Computed values

thermal ALD of Mo on Mo(110) from MoCp(CO)2(NO), then HCOOH (doses: 10 Pa for 2 s then 100 Pa for 10 s, with 5 s purges) was studied in a mean-field microkinetic model on optB88-vdW//rev-vdW-DF2 (worse than guessing on published processes) (remark: this model missed its lab check; the model has no sink for the precursor's carbon, so any that stays limits growth; saturation is unsure, as dense layers rebuild the surface; no growth of Mo, with solid C favoured; that may be false, as this functional puts deposition too far uphill), where its net Mo gain per ALD cycle at a substrate temperature of 100 °C equals 0.00 atoms/nm², its net Mo gain per ALD cycle at a substrate temperature of 200 °C equals 0.00 atoms/nm², its net Mo gain per ALD cycle at a substrate temperature of 300 °C equals 0.00 atoms/nm² and its net Mo gain per ALD cycle at a substrate temperature of 400 °C equals 0.00 atoms/nm².
Within a mean-field microkinetic model on RPBE//rev-vdW-DF2 (worse than guessing on published processes), thermal ALD of MoSi2 on Si-terminated hexagonal MoSi2(10-11) from MoF5, then SiH3Cl (doses: 10 Pa for 2 s then 100 Pa for 10 s, with 5 s purges) (remark: this model missed its lab check; some by-products' volatility is assumed; saturation is unsure, as dense layers rebuild the surface; self-limited growth, off the film's composition) is found to have a net Mo gain per ALD cycle at a substrate temperature of 400 °C of 1.1 atoms/nm² and a net Si gain per ALD cycle at a substrate temperature of 400 °C of 0.00 atoms/nm².
Within a mean-field microkinetic model on optB88-vdW//rev-vdW-DF2 (worse than guessing on published processes), thermal atomic layer deposition of Mo3Si from MoBr4 followed by SiH3CH3 on the Si-terminated Mo3Si(110) surface (doses: 10 Pa for 2 s then 100 Pa for 10 s, with 5 s purges) (remark: this model missed its lab check; growth from the precursor alone may be false; saturation is unsure, as dense layers rebuild the surface; no growth of Mo3Si, with solid C favoured; that may be false, as this functional puts deposition too far uphill) is found to have a net Mo gain per ALD cycle at a substrate temperature of 300 °C of 0.00 atoms/nm², a net Si gain per ALD cycle at a substrate temperature of 300 °C of 0.00 atoms/nm², a net Mo gain per ALD cycle at a substrate temperature of 400 °C of 0.00 atoms/nm² and a net Si gain per ALD cycle at a substrate temperature of 400 °C of 0.00 atoms/nm².